Calculated properties

cubic ScPb2TaO6 [Fm-3m], at 6 GPa by MVS -> effective mass of electrons 0.27 mₑ
hexagonal magnesium tungsten nitride (MgWN2) [P63/mmc] by HSE06 -> effective mass of electrons 0.42 mₑ
NbVO5 [P4/nmm] by PBEsol (remark: doubtful) -> effective mass of electrons 0.93 mₑ
trigonal beryllium cadmium telluride (BeCd5Te6) [P3m1], +2.4% biaxial strain in the (11-20) plane, other dimensions held by PBEsol -> effective mass of electrons 0.07 mₑ
monoclinic Br6C6 [P21/c], on the lattice of C6I6 by r²SCAN+D3(BJ) -> effective mass of electrons 0.71 mₑ
BSeS [P-1] by rVV10 -> effective mass of electrons 1.74 mₑ
monoclinic C2F3N [P21/c], at 1.5 GPa by r²SCAN+rVV10+SOC -> effective mass of electrons 2.64 mₑ
rhombohedral sodium lanthanum silver chloride (NaLaAg2Cl6) [R3], at 6 GPa by PBEsol (remark: doubtful: it relaxed to a cell whose proportions differ from the given one's by over 8%) -> effective mass of electrons 0.48 mₑ